atomic Cl adsorbed on β-Si3N4(0001) with 6.0 Cl and 6.0 NH per nm², coverage 0.67 per nm²
functional: RPBE-D3//r²SCAN+rVV10
remark: not checked against measurements
binding energy to the surface (negative if bound): -0.30 eV
adsorption energy relative to ½ Cl<sub>2</sub>: 0.99 eV

adsorbed CH<sub>2</sub>CO on Ni(111)
functional: optB88-vdW//rev-vdW-DF2
remark: the same calculation in rev-vdW-DF2 missed its lab check
ΔE<sub>ads</sub> (negative for stable adsorption): -1.32 eV
formation energy relative to CH<sub>4</sub>(g), H<sub>2</sub>O(g) and H<sub>2</sub>(g): 2.46 eV

Mo(C<sub>6</sub>H<sub>6</sub>)<sub>2</sub> adsorbate on TiN(111) with a mixed O/O-H termination (2:1) that completely fills the next-layer N sites, coverage 1.08 per nm², intact
functional: r²SCAN+rVV10
remark: not checked against measurements; an idealized termination
binding energy to the surface (negative if bound): -1.01 eV

(2,4-dimethylpentadienyl)(ethylcyclopentadienyl)ruthenium adsorbed on amorphous Si2N2O with 1.7 NH2, 3.4 OH and 3.4 NH per nm², coverage 0.85 per nm², intact
functional: RPBE-D3//r²SCAN+rVV10
remark: not checked against measurements; one small patch, and a learned potential made the glass; the surface is metastable, as it has a lower form
binding energy to the surface (negative if bound): -0.95 eV

SiH2(NHtBu)2 adsorbed on hydroxylated monoclinic HfO2(-111), with 2.3 terminal OH and 2.3 bridging OH per nm², coverage 0.76 per nm², intact
functional: HSE06-D3//r²SCAN+rVV10
remark: not checked against measurements
binding energy to the surface (negative if bound): -1.97 eV

Ni(iPr-amd)2 adsorbed on Ni/Si-terminated NiSi(111), iPr-amd: N,N'-diisopropylacetamidinate
functional: rev-vdW-DF2
remark: this method missed its lab check
ΔE<sub>ads</sub> (negative for stable adsorption): -3.56 eV
reaction energy to form it from solid nickel and gaseous CH<sub>4</sub>, NH<sub>3</sub> and H<sub>2</sub>: 11.43 eV

SiH(NMe2)3 adsorbed on bare Ti(0001), coverage 0.84 per nm², intact
functional: rev-vdW-DF2
remark: the same calculation in r2SCAN+rVV10 missed its lab check; the program warned about an electronic state; at best metastable, as a reacted form is lower in r2SCAN+rVV10
binding energy to the surface (negative if bound): -1.50 eV

SiH<sub>4</sub>* on Si-terminated CoSi<sub>2</sub>(111)
functional: r²SCAN+rVV10//rev-vdW-DF2
remark: the same calculation in rev-vdW-DF2 missed its lab check; an adsorbed state has a lower form, perhaps behind a barrier
ΔE<sub>ads</sub> (negative for stable adsorption): -0.21 eV

Ru(EtCp)2 adsorbed on amorphous Al2O3 with 7.2 OH per nm², coverage 0.45 per nm², intact
functional: ωB97M-V//r²SCAN+rVV10
remark: not checked against measurements; one small patch, and a learned potential made the glass; the surface is metastable, as it has a lower form
binding energy to the surface (negative if bound): -1.18 eV

CH<sub>3</sub>CHCH<sub>2</sub> on O-precovered Ir(211) (3.7 O/nm²), 1.09 nm² cell
functional: r²SCAN+rVV10//rev-vdW-DF2
remark: the same calculation in rev-vdW-DF2 missed its lab check on clean surfaces
ΔE<sub>ads</sub> (negative for stable adsorption): -1.55 eV
adsorption energy relative to that on the clean surface (positive = destabilized): 0.73 eV

EtSH adsorbed on bare Si(100), with buckled dimers (p(2×2)), coverage 0.85 per nm², intact
functional: rev-vdW-DF2//r²SCAN+rVV10
remark: the same calculation in r2SCAN+rVV10 missed its lab check; at best metastable, as a reacted form is lower in r2SCAN+rVV10
binding energy to the surface (negative if bound): -1.29 eV

Si<sub>2</sub>H<sub>6</sub> on trimethylsilylated α-cristobalite SiO<sub>2</sub>(101) (2.4 OSiMe3 and 2.4 OH per nm²), coverage 0.61 per nm², intact
functional: HSE06-D3//r²SCAN+rVV10
remark: not checked against measurements; one of several forms of this termination
binding energy to the surface (negative if bound): -0.48 eV

HF on AlN(10-10) with OH on all top Al sites and H on all top N sites, one per site, coverage 1.08 per nm², intact
functional: ωB97M-V//r²SCAN+rVV10
remark: not checked against measurements; the surface is metastable, as it has a lower form
binding energy to the surface (negative if bound): -0.67 eV

Ru(acac)2(CO)2 adsorbed on Ru(0001) precovered with 13.2 Al per nm², 1.59 nm² cell, acac: acetylacetonate
functional: r²SCAN+rVV10//rev-vdW-DF2
remark: the same calculation in rev-vdW-DF2 missed its lab check on clean surfaces; the surface itself rearranges; the search may have missed a lower arrangement of the layer
ΔE<sub>ads</sub> (negative for stable adsorption): -3.06 eV
adsorption energy relative to that on the clean surface (positive = destabilized): 0.63 eV

atomic O adsorbed on 4H-SiC(000-1), with one H on each top C atom, coverage 1.02 per nm²
functional: ωB97M-V//r²SCAN+rVV10
remark: not checked against measurements; at best metastable, as a reacted form is lower in r2SCAN+rVV10; a bond of the surface opens
binding energy to the surface (negative if bound): -3.41 eV
adsorption energy relative to ½ O<sub>2</sub>: -0.74 eV

Al(C<sub>2</sub>H<sub>5</sub>)<sub>2</sub>F on Al/Ni-terminated NiAl(110)
functional: optB88-vdW//rev-vdW-DF2
remark: the same calculation in rev-vdW-DF2 missed its lab check
ΔE<sub>ads</sub> (negative for stable adsorption): -1.58 eV
reaction energy to form it from solid aluminum and gaseous CH<sub>4</sub>, HF and H<sub>2</sub>: -0.32 eV

SiBrI<sub>3</sub>* on Si-terminated TaSi<sub>2</sub>(10-12)
functional: optB88-vdW//rev-vdW-DF2
remark: the same calculation in rev-vdW-DF2 missed its lab check; some starts fell apart, so it may be short-lived
ΔE<sub>ads</sub> (negative for stable adsorption): -0.82 eV
formation energy referenced to gas-phase HBr, SiH<sub>4</sub>, HI and H<sub>2</sub>: -3.64 eV

BH<sub>2</sub>OC(CF<sub>3</sub>)(CHC(CF<sub>3</sub>)(O))* on Cu(111)
functional: optB88-vdW//rev-vdW-DF2
remark: the same calculation in rev-vdW-DF2 missed its lab check; some starts fell apart, so it may be short-lived
ΔE<sub>ads</sub> (negative for stable adsorption): -0.27 eV
formation energy relative to BH<sub>3</sub>(g), H<sub>2</sub>O(g), CH<sub>4</sub>(g), HF(g) and H<sub>2</sub>(g): 7.70 eV

atomic N adsorbed on fluorinated rutile TiO2(110), with 5.2 terminal F and 5.2 bridging F per nm², coverage 0.87 per nm²
functional: HSE06-D3//r²SCAN+rVV10
remark: not checked against measurements; depends on the slab's thickness; the surface is metastable, as it has a lower form
binding energy to the surface (negative if bound): -0.38 eV
adsorption energy relative to ½ N<sub>2</sub>: 4.53 eV

SF<sub>6</sub> adsorbed on the clean MgO(100) surface, coverage 0.71 per nm², intact
functional: ωB97M-V//r²SCAN+rVV10
remark: not checked against measurements
binding energy to the surface (negative if bound): -0.26 eV

CH<sub>3</sub>Br* on Si-terminated NbSi<sub>2</sub>(10-12)
functional: r²SCAN+rVV10//rev-vdW-DF2
remark: the same calculation in rev-vdW-DF2 missed its lab check
ΔE<sub>ads</sub> (negative for stable adsorption): -0.55 eV
formation energy relative to CH<sub>4</sub>(g), HBr(g) and H<sub>2</sub>(g): 0.29 eV

AlBr<sub>3</sub>* on Al-terminated Al<sub>3</sub>Ti(110)
functional: rev-vdW-DF2
remark: this method missed its lab check
ΔE<sub>ads</sub> (negative for stable adsorption): -2.20 eV
formation energy relative to Al(s), HBr(g) and H<sub>2</sub>(g): -5.19 eV

H2S adsorbed on bare monoclinic ZrO2(001), coverage 0.93 per nm², intact
functional: HSE06-D3//r²SCAN+rVV10
remark: not checked against measurements; the surface is metastable, as it has a lower form; at best metastable, as a reacted form is lower in r2SCAN+rVV10
binding energy to the surface (negative if bound): -1.04 eV

SiH3(NMe2) adsorbed on diamond(100)-(2×1), with one H on each dimer atom, coverage 0.99 per nm², intact
functional: r²SCAN+rVV10
remark: not checked against measurements
binding energy to the surface (negative if bound): -0.41 eV